GaPb3 in No. 194 by LAK => electronic DOS in a window of about ±0.4 eV centered on the Fermi energy 0.536 states/eV per atom
TiNbCo4 in No. 216, W substitutional on Nb, 1 in 4 by LAK => electronic DOS in a window of about ±0.4 eV centered on the Fermi energy 1.010 states/eV per atom, spin polarization near EF -16.49 %, largest single-site spin moment (m_max) 1.736 Bohr magnetons